DFT results

* NiCrTe2 in P-3m1, No. 164: SevenNet-l3i5 (machine-learned potential) volume 20 Å³ per atom
* FeOF in Pmn2_1, No. 31, (001)-plane biaxial strain: -2.4%: DFT-PBEsol volume 10 Å³ per atom